DFT results

Task: estimate the DFT-PBE result for Ce$_3$Sb (Pm$\bar{3}$m, #221) (spin-paired calculation).
Answer: ΔH$_f$ -0.54 eV/atom

Task: estimate the r2SCAN+rVV10 result for AcAuN (C2/m, #12).
Answer: ΔH$_f$ -0.88 eV/atom

Task: estimate the DFT (r2SCAN) result for Ag$_2$F$_6$Si (P$\bar{3}$m1, #164).
Answer: volume per atom 11.8 Å3/atom

Task: estimate the rev-vdW-DF2 result for Br$_2$I$_2$P$_2$ (P$\bar{1}$, #2).
Answer: theoretical band gap 1.51 eV

Q: What does DFT (r2SCAN) give for NiRhPtGe (Fmmm)?
A: The largest atomic magnetic moment is 0.58 Bohr magnetons, the J$_s$ is 0.20 T, the Fermi-level spin polarization magnitude is 37 % and the ferromagnetic stabilization energy relative to the lowest competing magnetic order is 8 meV per magnetic atom.

Task: estimate the DFT (r2SCAN) result for Ag$_3$AlLiTm (R3m, #160).
Answer: mass density 7.71 g cm⁻³, E$_{hull}$ (compound itself excluded from the hull) 39 meV atom⁻¹ and electronic density of states at the Fermi level N(E$_F$) 0.24 per eV per atom

Task: estimate the DFT (r2SCAN) result for CaGeZn (P6$_3$/mmc, #194).
Answer: theoretical band gap 0.00 eV

Q: What does r2SCAN+rVV10 give for O$_3$PTl (Pnma, #62)?
A: The volume per atom is 15.9 Å3/atom.

Q: What does an optimally tuned hybrid with spin-orbit coupling give for Bi$_3$LuO$_4$Se$_2$ (Amm2, #38)?
A: The theoretical band gap is 1.71 eV.

Q: What does r2SCAN+rVV10 give for Se6I2 (C2)?
A: The net magnetization is 0.00 μ_B/atom.

Task: estimate the DFT-PBE result for Pt$_3$Th (Pm$\bar{3}$m, #221).
Answer: volume per atom 19.0 Å3/atom

Q: What does DFT (r2SCAN) give for B2 Ba1 C1 Ir2 (I4/mmm)?
A: The ΔH$_f$ is -0.21 eV/atom.

Q: What does r2SCAN+rVV10 give for CaNi$_2$P$_2$ (I4/mmm, #139)?
A: The ΔH$_f$ is -0.94 eV/atom.

Task: estimate the HSEsol result for PRbZn (P6$_3$/mmc, #194).
Answer: net magnetization 0.00 μ_B/atom

Q: What does r2SCAN+U give for Li5Co2F12 (C2)?
A: The mass density is 3.08 g cm⁻³ and the E$_{hull}$ (compound itself excluded from the hull) is 24 meV atom⁻¹.

Q: What does DFT (r2SCAN) give for AlInO$_6$Si$_2$ (C2, #5)?
A: The ΔH$_f$ is -2.75 eV/atom.

Task: estimate the DFT (r2SCAN) result for Hf$_2$Ni$_2$Sn (P$\bar{3}$m1, #164).
Answer: net magnetization 0.00 μ_B/atom

Q: What does r2SCAN+rVV10 give for ReTeZr (P4/nmm, #129)?
A: The net magnetization is 0.00 μ_B/atom.

Q: What does DD-r2SCANH with spin-orbit coupling give for perovskite SrHfS3 (Pnma)?
A: The offset of the lowest direct gap above the band gap computed with DD-r²SCANH is 0.00 eV.

Task: estimate the DFT (r2SCAN) result for C$_3$KO$_2$Ti$_4$ (R$\bar{3}$m, #166).
Answer: mass density 4.51 g cm⁻³, E$_{hull}$ (compound itself excluded from the hull) 19 meV atom⁻¹, E$_{coh}$ 6.48 eV/atom and electronic density of states at the Fermi level N(E$_F$) 0.11 per eV per atom

Task: estimate the DFT (r2SCAN) result for Au$_3$Be$_2$Ir (P4/mmm, #123).
Answer: shear modulus μ 50 GPa and modulus of elasticity 136 GPa

Q: What does DFT (r2SCAN) give for AlBV (Cmcm, #63)?
A: The volume per atom is 10.8 Å3/atom.

Q: What does DFT (r2SCAN) give for As$_2$CoMn$_2$ (Ibam, #72)?
A: The ΔH$_f$ is -0.33 eV/atom.

Q: What does rev-vdW-DF2 give for Sr2N (R-3m)?
A: The ΔH$_f$ is -0.68 eV/atom.

Task: estimate the DFT (r2SCAN) result for Li$_2$Se$_4$UZr (R$\bar{3}$m, #166).
Answer: volume per atom 21.9 Å3/atom

Q: What does DFT (r2SCAN) give for GaLiO$_6$Si$_2$ (Cc, #9)?
A: The ΔH$_f$ is -2.61 eV/atom.

Task: estimate the DFT (r2SCAN) result for Mn$_2$N$_4$PV (P2$_1$, #4).
Answer: volume per atom 11.0 Å3/atom

Q: What does hybrid DFT (HSE06) give for Al$_2$SrTe$_4$ (I422, #97)?
A: The theoretical band gap is 2.15 eV.

Q: What does DFT-PBE give for Ba$_2$IKO$_6$ (P2$_1$/c, #14)?
A: The theoretical band gap is 2.63 eV.

Task: estimate the DFT-PBEsol result for EuRh2Sb (Cmcm).
Answer: f-electron excitation energy to the unoccupied bands in the Hubbard-I approximation 6.4 eV

Q: What does DFT (r2SCAN) give for CsORb (Pmn2$_1$, #31)?
A: The volume per atom is 29.5 Å3/atom.

Q: What does r2SCAN+rVV10 give for Cs3As (I4/m)?
A: The ΔH$_f$ is -0.41 eV/atom.